Within HSE06, a neutral S-site vacancy (site 1 of 3) in Ho3CuSiS7 [P6_3, hexagonal] (24-atom cell) is found to have a theoretical largest energy gap near the Fermi level of 1.646 eV, a theoretical energy separation between the highest filled and lowest empty states of 1.646 eV, a net spin magnetic moment per cell of 24 Bohr magnetons and a largest atomic spin magnetic moment of 3.995 Bohr magnetons.
Fe6PdPt3Ni4 [P1, triclinic] was studied in HSE03 (remark: doubtful: the cells may be in different spin or electronic states, so their differences needn't come from the stated change), where its net magnetic moment μ equals 1.70 μB per atom.
Within PBEsol, Fe replacing Al (site 3 of 8) in Ti2TaMoAl8 [Pmm2, orthorhombic] (1 in 16) is found to have an electronic density of states near the Fermi level (within about 0.4 eV) of 0.542 states/eV per atom, a spin polarisation near the Fermi level of -0.02 %, a net spin magnetic moment per cell of 1.167 Bohr magnetons and a largest atomic spin magnetic moment of 1.376 Bohr magnetons.
Ca4H7F [P-43m, cubic] was studied in r²SCAN+rVV10, where its onset energy of strong light absorption (abs. coeff. 10/μm) equals 4.215 eV, its 589 nm reflectivity equals 10.22 %, its refractive index at 589 nm equals 1.937, its imaginary part of the refractive index at 589 nm equals 0.065, its refractive index at 193 nm equals 1.665 and its imaginary part of the refractive index at 193 nm equals 0.695.